DFT results

tetragonal gadolinium molybdate
functional: DFT (r2SCAN)
linear strain along a (%) per 1% increase in volume: 0.32
percent c-axis strain at 1% volumetric strain: 0.36

stannite Cu₂HgSnTe₄
functional: r²SCAN+rVV10
linear strain along a (%) per 1% increase in volume: 0.34
percent c-axis strain at 1% volumetric strain: 0.31

LaSb₅O₁₂ in R3̄m
functional: DFT (r2SCAN)
linear strain along a (%) per 1% increase in volume: 0.22
percent c-axis strain at 1% volumetric strain: 0.55

B11 ZrAg in P4/nmm
functional: DFT (r2SCAN)
linear strain along a (%) per 1% increase in volume: 0.33
percent c-axis strain at 1% volumetric strain: 0.34

Ge₂Sb₂Se₅ in P3̄m1
functional: r²SCAN+rVV10
linear strain along a (%) per 1% increase in volume: 0.20
percent c-axis strain at 1% volumetric strain: 0.61

columbite-type nickel metavanadate
functional: r²SCAN+U
linear strain along a (%) per 1% increase in volume: 0.34
axial strain εb (%) at a volume strain of 1%: 0.38
percent c-axis strain at 1% volumetric strain: 0.28

ZrCuGeAs in P4/nmm
functional: DFT (r2SCAN)
linear strain along a (%) per 1% increase in volume: 0.29
percent c-axis strain at 1% volumetric strain: 0.42

La₃SbO₃ in C2/m
functional: DFT (r2SCAN)
linear strain along a (%) per 1% increase in volume: 0.39
axial strain εb (%) at a volume strain of 1%: 0.18
percent c-axis strain at 1% volumetric strain: 0.40

BaNd₂FeS₅ in I4/mcm
functional: DFT (r2SCAN)
linear strain along a (%) per 1% increase in volume: 0.33
percent c-axis strain at 1% volumetric strain: 0.33

alpha-MgPd₃ in I4/mmm
functional: DFT (r2SCAN)
linear strain along a (%) per 1% increase in volume: 0.33
percent c-axis strain at 1% volumetric strain: 0.35

barium tetragermanate in P321
functional: DFT (r2SCAN)
linear strain along a (%) per 1% increase in volume: 0.36
percent c-axis strain at 1% volumetric strain: 0.28

AgAl₃As₂Se₂ in P4̄m2
functional: DFT (r2SCAN)
linear strain along a (%) per 1% increase in volume: 0.34
percent c-axis strain at 1% volumetric strain: 0.33